DFT results

- clean Al(111), band of the C-O stretch of CO bonded to Mo (the lower in wavenumber of 2 such; 4 modes per cell) at the reacting site after the step Mo(CO)6 → Mo(CO)5* + CO*, 1.1 nm² supercell: r²SCAN+rVV10 (remark: such values missed their lab check in r2SCAN+rVV10; the product may have lower forms) harmonic wavenumber of the band's lowest mode 1985 cm-1, harmonic wavenumber of the band's highest mode 2035 cm-1
- bare TiN(100), band of the Mo-Cl stretch of Cl bonded to Mo and Ti (mixed with the motion of the slab's own bonds; 2 modes per cell) at the reacting site after the step MoO2Cl2 → MoO2Cl* + Cl*, 1.2 nm² supercell: r²SCAN+rVV10 (remark: such values missed their lab check in r2SCAN+rVV10; the product may have lower forms; less sure, as it couples to atoms that were held) harmonic wavenumber of the band's lowest mode 325 cm-1, harmonic wavenumber of the band's highest mode 356 cm-1
- (001) facet of monoclinic HfO₂ hydroxylated to 7.6 bridging OH sites per nm², band of the bend of OH bonded to two Hf (the 3rd highest in wavenumber of 4 such; 4 modes per cell) at the reacting site after the step O-H* + HfCl4 → O-HfCl3* + HCl, 1.1 nm² supercell: r²SCAN+rVV10 (remark: such values missed their lab check in r2SCAN+rVV10; the product may have lower forms) harmonic wavenumber of the band's lowest mode 747 cm-1, harmonic wavenumber of the band's highest mode 779 cm-1, harmonic wavenumber (as seen by a field normal to the surface) 747 cm-1, harmonic wavenumber (as seen by a field parallel to the surface) 753 cm-1